Calculated properties

When RuBe₂ (space group P6̄2m, #189) is calculated with DFT-r2SCAN, the volumetric mass density is 6.94 g/cc, the cohesive energy (E_coh) is 5.06 eV/atom and the total density of states (TDOS) at EF is 0.099 per eV per atom.
When tin monoxide (space group R3, #146) is calculated with r2SCAN+rVV10, the volumetric mass density is 6.10 g/cc and the cohesive energy (E_coh) is 4.49 eV/atom. When SnO (P4/nmm) is measured, the cohesive energy is 4.3 eV per atom (heat of atomization of crystalline solid). When SnO (tetragonal, P4/nmm) is measured, the density is 6.446 g/cm³.
We ran r2SCAN+rVV10 on Cs₂ZnSnTe₄ (space group I4̄2m, #121) and found that its volumetric mass density is 5.31 g/cc, its decomposition energy (negative if stable) is -6 meV/atom and its cohesive energy (E_coh) is 2.89 eV/atom.
When Co₂NiB (space group Pnma, #62) is calculated with DFT-r2SCAN, the volumetric mass density is 8.40 g/cc, the decomposition energy (negative if stable) is 41 meV/atom, the cohesive energy (E_coh) is 5.21 eV/atom and the total density of states (TDOS) at EF is 0.81 per eV per atom.
We ran DFT-r2SCAN on Li₂La₂Pr₄Ga (space group I4/mmm, #139) and found that its volumetric mass density is 5.40 g/cc, its decomposition energy (negative if stable) is 47 meV/atom and its total density of states (TDOS) at EF is 0.81 per eV per atom.
When MnBe₆C₂N₂ (space group R3̄m, #166) is calculated with DFT-r2SCAN, the volumetric mass density is 3.33 g/cc, the decomposition energy (negative if stable) is 140 meV/atom and the cohesive energy (E_coh) is 5.16 eV/atom.
When La₂Ge₃Te₅Se₃S₂ (space group Pmn2₁, #31) is calculated with vdW-DF3-opt2, the volumetric mass density is 5.91 g/cc, the decomposition energy (negative if stable) is 46 meV/atom and the total density of states (TDOS) at EF is 0.15 per eV per atom.
When thallium(I) orthovanadate (space group I4̄3m, #217) is calculated with DFT-r2SCAN, the volumetric mass density is 7.92 g/cc, the decomposition energy (negative if stable) is 88 meV/atom and the cohesive energy (E_coh) is 4.38 eV/atom.
When TaNb₂Al (space group P4₂/mmc, #131) is calculated with DFT-r2SCAN, the volumetric mass density is 9.39 g/cc, the decomposition energy (negative if stable) is 57 meV/atom, the cohesive energy (E_coh) is 6.31 eV/atom and the total density of states (TDOS) at EF is 1.33 per eV per atom.
We ran optB86b-vdW on Sc2Te3 (space group C2/m) and found that its volumetric mass density is 5.33 g/cc, its decomposition energy (negative if stable) is 31 meV/atom and its total density of states (TDOS) at EF is 0.04 per eV per atom. In experiments on Sc2Te3 (hexagonal), the density is 5.29 g/cm³ (298 K).
We ran DFT-r2SCAN on InTaO3 (space group Fd-3m) and found that its volumetric mass density is 7.71 g/cc, its decomposition energy (negative if stable) is 58 meV/atom, its cohesive energy (E_coh) is 6.21 eV/atom and its total density of states (TDOS) at EF is 0.05 per eV per atom.
We ran DFT-r2SCAN on Y₃Zr₉Pt₉Au₃Sb₁₆ (space group R3, #146) and found that its volumetric mass density is 10.23 g/cc, its decomposition energy (negative if stable) is 71 meV/atom and its cohesive energy (E_coh) is 5.03 eV/atom.